{"compound": "ZrCu5B2", "space_group": "Immm", "system": "(103) surface", "method": "DFT (r2SCAN)", "remark": "on (103), with the saddle 0.15 eV below the gas", "dissociative adsorption barrier of gas-phase NH3 (r2SCAN) [eV]": 0.00}
{"compound": "In2NbTi3 (1 0 0)", "space_group": "#65", "method": "DFT (r2SCAN)", "remark": "on (100), with the saddle 0.57 eV below the gas", "dissociative adsorption barrier of gas-phase NH3 (r2SCAN) [eV]": 0.00}
{"compound": "InTi4N3", "space_group": "P63/mmc", "system": "(10-10) surface", "method": "DFT (r2SCAN)", "remark": "on (10−10), with the saddle 0.03 eV below the gas", "dissociative adsorption barrier of gas-phase NH3 (r2SCAN) [eV]": 0.00}
{"compound": "FeThC (1 0 1)", "space_group": "#131", "method": "DFT (r2SCAN)", "remark": "on (101), with the saddle 0.44 eV below the gas", "dissociative adsorption barrier of gas-phase NH3 (r2SCAN) [eV]": 0.00}